DFT results

BiPbTl (P-6m2, hexagonal) by r2SCAN with spin-orbit coupling => average spin splitting at the Fermi level (r2SCAN) 183 meV
PtIr5MoNb (Amm2, orthorhombic) by r2SCAN with spin-orbit coupling => average spin splitting at the Fermi level (r2SCAN) 51 meV